Simulation summary

| Crystal | Space group | Functional | Absorption of a small sphere in water (400 to 700 nm) [μm²/μm³] | Absorption of a small sphere in water (700 to 1350 nm) [μm²/μm³] |
|---|---|---|---|---|
| LaRuGa3 | #221 | r²SCAN | 11 | 5.9 |
| CoNiPdPt | #119 | r²SCAN | 13 | 3.6 |
| YMgAgZn | #216 | r²SCAN | 20 | 5.9 |
| LaVNiP2 | #119 | r²SCAN | 17 | 4.4 |
| Ge5Se4S | #12 | r²SCAN | 6.7 | 1.5 |
| Sc5Mg2Hf | I4/mmm | r²SCAN | 20 | 6.5 |
| La2RuRhB2N2 | P-4m2 | r²SCAN | 19 | 7.8 |
| LaAuAl | #187 | r²SCAN | 22 | 6.1 |